Task: estimate the DFT-HSE06 result for Cu2Sb-type AlMnGe (P4/nmm) (remark: doubtful; without LO-TO splitting).
Answer: highest optical phonon frequency at Γ 325 cm^-1

Q: What does DFT-r2SCAN give for chalcostibite CuSbS₂ (P = 4 GPa)?
A: The longest Cu–neighbour distance in the first coordination sphere is 2.278 Å and the (V − V_0)/V_0 is -6.410 %.

Q: What does DFT-PBEsol give for LaCsSSe (R3m)?
A: The CBM effective mass is 0.55 m_e.

Task: estimate the MACE-MPA-0 (machine-learned potential) result for GaIr₂Ti (I4/mmm).
Answer: lowest q = 0 optical phonon frequency ν_opt (minus sign if imaginary) 93.81 cm^-1